First-principles data

[r²SCAN+rVV10] CuIn2Te3Br (P1): net magnetization = 0.00 μB/atom
[r2SCAN] LaTiVO6 (Pna21): net magnetization = 0.00 μB/atom
[r2SCAN] NaLi2Sn2 (P4/mbm): net magnetization = 0.00 μB/atom
[r²SCAN+rVV10] Mg3PbSe (R-3m): net magnetization = 0.00 μB/atom
[r2SCAN] Pt3Sb2 (Ibam): net magnetization = 0.00 μB/atom
[r²SCAN+rVV10] RbBaAs (P63/mmc): net magnetization = 0.00 μB/atom
[PBEsol] Li4MoPdSi2 (P-4m2): net magnetization = 0.00 μB/atom
[r2SCAN] NaCu4As2 (R-3m): net magnetization = 0.00 μB/atom
[r²SCAN+rVV10] SrAgAs (P63/mmc): net magnetization = 0.00 μB/atom
[r2SCAN] caesium iodate (R3m): net magnetization = 0.00 μB/atom
[PBEsol] TaTc2Ga (Fm-3m): net magnetization = 0.00 μB/atom
[r2SCAN] KYNi2P2 (P63/mmc): net magnetization = 0.00 μB/atom
[r²SCAN+rVV10] barium lithium hydride (Pm-3m): net magnetization = 0.00 μB/atom
[rev-vdW-DF2] Hg3HfCl6 (P-1): net magnetization = 0.00 μB/atom
[r2SCAN] CsAl3O5 (C2/c): net magnetization = 0.00 μB/atom
[r²SCAN+rVV10] K2TaNbO6 (R3m): net magnetization = 0.00 μB/atom
[PBEsol] Li2ZnMo2N4 (R3m): net magnetization = 0.00 μB/atom
[r²SCAN+rVV10] Cs2ZrI6 (P63mc): net magnetization = 0.00 μB/atom
[r2SCAN] ScNiP (P-62m): net magnetization = 0.00 μB/atom
[r2SCAN] Ru2Ir7C (P3m1): net magnetization = 0.00 μB/atom
[r2SCAN] L12 hafnium trialuminide: net magnetization = 0.00 μB/atom
[r2SCAN] L21 YbAu2In: net magnetization = 0.00 μB/atom
[r2SCAN] Ba2SnSi2O8 (P4bm): net magnetization = 0.00 μB/atom
[r²SCAN+rVV10] MgGa2Te4 (I-4): net magnetization = 0.00 μB/atom